Calculated properties

monoclinic SrMo₂O₁₂As₂ (P2₁/c, monoclinic) by r2SCAN -> cell volume per atom 14.0 Å^3/atom
tetragonal magnesium indium aluminum telluride (MgInAlTe₄) (I-4, tetragonal) by r2SCAN and r2SCAN+rVV10 (remark: signs depend on the cell's orientation) -> Pockels tensor component r63 (electronic part) -3.96 pm/V, Pockels tensor component r41 (electronic part) -3.91 pm/V, Pockels tensor component r13 (electronic part) 1.37 pm/V, Pockels tensor component r51 (electronic part) 1.35 pm/V
monoclinic ZrTeO₅ (C2/c, monoclinic), T = 600 K by r2SCAN -> lattice thermal conductivity κL of an individual 100 nm crystallite along the a axis 7.9 W/(m K), lattice thermal conductivity κL of an individual 100 nm crystallite along the b axis 4.1 W/(m K), phonon thermal conductivity in the c direction inside one 100 nm grain 4.4 W/(m K)
forsterite (Mg₂SiO₄) by r2SCAN -> rms vibrational amplitude of O in the a direction at 298 K 0.074 Å, rms displacement of O along the b axis at 298 K 0.071 Å, u_rms of O along c at 298 K 0.066 Å
rhombohedral ordered Mg₀.₅Zn₀.₅Se (R3m, rhombohedral) by r2SCAN and r2SCAN+rVV10 -> refractive index n⊥ for polarisation normal to c 2.308, refractive index for polarisation parallel to the c-axis 2.265
monoclinic NbCoLaCaO₆ (Pc, monoclinic), T = 600 K by r2SCAN+U -> ω at 50% κph accumulation (100 nm grains) 55 1/cm, ω at 90% κph accumulation (100 nm grains) 270 1/cm
tetragonal Al₄CON₂ (I-42m, tetragonal), positive charge carriers (holes) by HSE06 + spin-orbit coupling -> Seebeck coefficient at 300 K and a carrier concentration of 1e+18 cm⁻³ 593 μV K⁻¹, Seebeck coefficient at 300 K and a carrier concentration of 1e+19 cm⁻³ 396 μV K⁻¹, Seebeck coefficient at 300 K and a carrier concentration of 1e+20 cm⁻³ 205 μV K⁻¹, Seebeck coefficient at 300 K and a carrier concentration of 1e+21 cm⁻³ 64 μV K⁻¹
monoclinic MoGd₂O₆ by r2SCAN -> F_vib(50 K) 64 meV/atom, F_vib(100 K) 62 meV/atom, F_vib(200 K) 52 meV/atom, F_vib(298 K) 33 meV/atom, F_vib(600 K) -59 meV/atom, F_vib(1000 K) -238 meV/atom
ZnWN2 (P63mc) by r2SCAN -> percent expansion of the a axis for 1% volume expansion 0.36, axial strain εc (%) at a volume strain of 1% 0.27
alpha-AlAsO₄, positive charge carriers (holes) by r2SCAN + spin-orbit coupling (remark: The holes are so heavy that they may hop rather than move in bands, which the calculation assumes) -> Seebeck coefficient at 600 K and a carrier concentration of 1e+18 cm⁻³ 859 μV K⁻¹, Seebeck coefficient at 600 K and a carrier concentration of 1e+19 cm⁻³ 661 μV K⁻¹, Seebeck coefficient at 600 K and a carrier concentration of 1e+20 cm⁻³ 462 μV K⁻¹, Seebeck coefficient at 600 K and a carrier concentration of 1e+21 cm⁻³ 265 μV K⁻¹
trigonal thallium tin fluoride (Tl₂SnF₆) (P-3m1, trigonal) by r2SCAN -> square root of the per-axis mean-square displacement (MSD) of Tl at 298 K 0.176 Å, square root of the per-axis mean-square displacement (MSD) of Sn at 298 K 0.119 Å, square root of the per-axis mean-square displacement (MSD) of F at 298 K 0.177 Å
monoclinic Ge₂SiAs₃ (C2/m, monoclinic) by r2SCAN+rVV10 -> rms vibrational amplitude of Ge in the a direction at 298 K 0.120 Å, rms displacement of Ge along the b axis at 298 K 0.091 Å, u_rms of Ge along c at 298 K 0.109 Å, rms vibrational amplitude of Si in the a direction at 298 K 0.115 Å, rms displacement of Si along the b axis at 298 K 0.092 Å, u_rms of Si along c at 298 K 0.102 Å
BiCuO2 (C2/m) by r2SCAN -> cell volume per atom 17.2 Å^3/atom
orthorhombic silver zinc iron fluoride (Ag₂ZnFeF₇) (Imma, orthorhombic) by r2SCAN+U -> highest phonon frequency ω_max 589 1/cm, average phonon wavenumber 227 1/cm, Debye characteristic temperature from the first moment of the phonon spectrum 435 K, width of the largest phonon bandgap 0 1/cm, ZPVE 42.2 meV/atom, constant-volume specific heat capacity at 298 K 0.515 J g⁻¹ K⁻¹
orthorhombic InBa₂AsS₅ (Cmc2₁, orthorhombic), electron transport by r2SCAN + spin-orbit coupling -> Seebeck coefficient at 900 K and a carrier concentration of 1e+18 cm⁻³ -676 μV K⁻¹, Seebeck coefficient at 900 K and a carrier concentration of 1e+19 cm⁻³ -478 μV K⁻¹, Seebeck coefficient at 900 K and a carrier concentration of 1e+20 cm⁻³ -280 μV K⁻¹, Seebeck coefficient at 900 K and a carrier concentration of 1e+21 cm⁻³ -80 μV K⁻¹
monoclinic strontium calcium oxide (SrCa₅O₆) (C2/m, monoclinic) by r2SCAN -> average self-force constant of Sr 162 N/m, average self-force constant of Ca 141 N/m, average self-force constant of O 115 N/m